DFT results

Within r²SCAN, one B atom captured by the Al monovacancy in hexagonal Ta2AlC [#194] (B adjacent to 4 Al and 6 Ta) is found to have a B Bader charge of -1.34 e and a V_Bader(B) of 17.0 Å3.

A B atom (in BF2; bonded to 2 F, and to Ge of the surface) of reacted BF3 (split into BF2 (on Ge) and F (on Si)) on clean Si0.5Ge0.5(100)-p(2×2) with buckled dimers (0.82 nm⁻² coverage) was studied in r2SCAN on r2SCAN+rVV10 geometries (remark: one random arrangement of the alloy; other products may be lower; less sure, as electrons probably drifted into a level that the hole pulls down), where its Bader charge on core-ionised B, counting the hole's positive charge equals 1.17 e and its Bader electrons gained by the adsorbate upon core-hole creation (overestimates the charge transfer) equals 0.94.

A B atom (in BF2; bonded to 2 F, and to N of the surface) of reacted BF3 (split into BF2 (on Al and N) and F (on Al)) on pristine AlN(10-10) (1.08 nm⁻² coverage) was studied in r2SCAN on r2SCAN+rVV10 geometries (remark: other products may be lower; less sure, as electrons probably drifted into a level that the hole pulls down), where its Bader charge on core-ionised B, counting the hole's positive charge equals 1.84 e and its Bader electrons gained by the adsorbate upon core-hole creation (overestimates the charge transfer) equals 1.01.